r2SCAN+rVV10 predicts that orthorhombic CH₃CsN₂O [P2₁2₁2₁] has an avg. Bader charge (Cs) of 0.88 e, an avg. Bader charge (C) of 1.85 e, an avg. Bader charge (O) of -1.33 e, an avg. Bader charge (N) of -1.34 e and an avg. Bader charge (H) of 0.42 e.

r2SCAN+rVV10 gives C11H18N4S3 [P21] a hull distance of 173 meV atom⁻¹, a cohesive energy (E_coh) of 4.39 eV/atom and a volumetric mass density of 1.48 g/cm³.

HSE06 predicts that trigonal CsPuCl₆ (cesium plutonium chloride) [P-31c] has a theoretical minimum vertical gap between the valence and conduction bands of 2.28 eV.

r2SCAN predicts that orthorhombic RhPd₃Sb₂ (rhodium palladium antimonide) [Ibam] has a N(E_F) of 0.43 per eV per atom.

r2SCAN+rVV10 predicts that tetragonal Mg-Bi compound Mg₂Bi [P4/nmm] has an ε_2 at 0.5 eV excluding the intraband (Drude) term of 22, an ε_2 at 0.75 eV excluding the intraband (Drude) term of 15, an ε_2 at 1 eV excluding the intraband (Drude) term of 16, an ε_2 at 1.25 eV excluding the intraband (Drude) term of 18, an ε_2 at 1.5 eV excluding the intraband (Drude) term of 14 and an ε_2 at 2 eV excluding the intraband (Drude) term of 19.

r2SCAN shifted to the HSE06 gap gives K2PtPu3O12 [P1] a principal refractive index at 589 nm (axis inclined 52° to c) of 2.33, a 589 nm refractive index along an indicatrix axis inclined at 58° to b of 2.39 and a RI at 589 nm (vibration direction 35° from a) of 2.83.

r2SCAN+rVV10 gives monoclinic CuUBr₆ (copper uranium bromide) [C2] an electron effective mass m_n* (density of states) of 5.4 m_0, an effective density of states in the conduction band at 300 K of 3.2e+20 cm⁻³, a separation between the lowest conduction band and the next one of the same spin of 0.00 eV, an energy of the opposite-spin conduction band minimum above the CBM of 0.49 eV, an effective hole mass of 15 m_0 and a valence band DOS mass of 7.1 m_0.

r2SCAN gives monoclinic Zr-Fe compound Zr₂Fe₇ [C2/m] a heat of formation of -0.1 eV/atom.

r2SCAN+rVV10 predicts that ZrTaTe4 [P-3m1] has a Te 5p PDOS per atom integrated over occupied states of 4.3 and a centroid of the occupied Te 5p PDOS (E_F = 0) of -3.08 eV.

r2SCAN+rVV10 gives trigonal KCeHgCl₆ (potassium cerium mercury chloride) [P-31c] a modulus of the Ce atomic spin moment with SO coupling of 0.98 Bohr magnetons.

r2SCAN predicts that trigonal SrRh₂P₂ (strontium rhodium phosphide) [P3₂21] has an elastic modulus c11 of 184 GPa, an elastic modulus c12 of 99.4 GPa, an elastic modulus c13 of 83.1 GPa, an elastic modulus c33 of 215 GPa, an elastic modulus c44 of 68.1 GPa and an elastic modulus c14 of 7.0 GPa.

r2SCAN predicts that monoclinic Ba-Mg-Pd compound Ba₂MgPd₂ [C2/m] has a V_zz at the Mg nucleus of 0.07 ×10²¹ V/m², a quadrupole asymmetry parameter for magnesium of 0.11, an absolute value of eQV_zz/h at the magnesium nucleus of 0.331 MHz and a highest nuclear quadrupole resonance frequency of magnesium of 0.099 MHz.

r2SCAN predicts that monoclinic Ba-Ag-Sn compound Ba₂AgSn₂ [C2/m] has a heat of formation of -0.7 eV/atom.

r2SCAN predicts that monoclinic Ag₄Te₂S [C2/m] has a plasma frequency of 1.87 eV, an rms electron group velocity at E_F of 4.45 ×10⁵ m/s, a ρ_0 × λ of 66.5 ×10⁻¹⁶ Ω m², a ħω_p,min of 1.13 eV, a Drude plasma energy (maximum over directions) of 2.20 eV and a best-axis ρλ of 51.9 ×10⁻¹⁶ Ω m².

r2SCAN+rVV10 predicts that triclinic C₁₈H₂₈F₆O₆Zn [P-1] has a Zn 3d PDOS per atom integrated over occupied states of 10, a DOS-weighted average of E − E_VBM over occupied Zn 3d states of -4.07 eV, a H 1s PDOS per atom integrated over occupied states of 0.7, a DOS-weighted average of E − E_VBM over occupied H 1s states of -4.85 eV, a C 2p PDOS per atom integrated over occupied states of 2.7 and a DOS-weighted average of E − E_VBM over occupied C 2p states of -4.75 eV.

r2SCAN predicts that rhombohedral K₂AgAl₃F₁₂ (potassium silver aluminum fluoride) [R-3m] has a V_zz at the Al nucleus of -2.81 ×10²¹ V/m², a quadrupole asymmetry parameter for aluminum of 0.01, an absolute value of eQV_zz/h at the aluminum nucleus of 9.96 MHz and a highest nuclear quadrupole resonance frequency of aluminum of 2.99 MHz.

r2SCAN+U+rVV10 gives monoclinic MgInVCl₆ (magnesium indium vanadium chloride) [C2] a volume per atom of 26 Å³/atom.

r2SCAN predicts that CaRu2SiC [Cmcm] (remark: metallic, and in good metals electrons carry most of the heat) has a Pugh ratio (K/G) of 2.68, a longitudinal wave speed c_L of 6.37 km/s, a S-wave velocity V_S of 3.18 km/s, a v_m of 3.57 km/s, a T_D of 430 K and a κ_min of 1.2 W/(m K).

r2SCAN gives tetragonal MgHfZr₂N (magnesium hafnium zirconium nitride) [P4/mmm] a reflectance dip wavelength of 560 nm and a dip reflectance of 46 %.

r2SCAN predicts that Sr8Al3 [P-1] has a magnetic moment of 0.0 μB per atom.

r2SCAN gives monoclinic Y₄Co₂InGe₄ (yttrium cobalt indium germanide) [C2/m] an elastic modulus c44 of 79.1 GPa, an elastic modulus c55 of 50.8 GPa, an elastic modulus c66 of 69.4 GPa, an elastic modulus c15 of -12.5 GPa, an elastic modulus c25 of 10.4 GPa and an elastic modulus c35 of 3.6 GPa.

r2SCAN gives orthorhombic Sc-Zn-Ga-Sn compound ScZnGaSn [Pmmm] an elastic modulus c44 of 35.6 GPa, an elastic modulus c55 of 25.8 GPa and an elastic modulus c66 of 33.9 GPa.

r2SCAN predicts that orthorhombic RaGdCuS₃ (radium gadolinium copper sulfide) [Cmcm] has a heat of formation of -1.9 eV/atom.

r2SCAN predicts that tetragonal Fe-Co compound Fe₅Co [P4/mmm] has a magnetic moment of 2.5 μB per atom.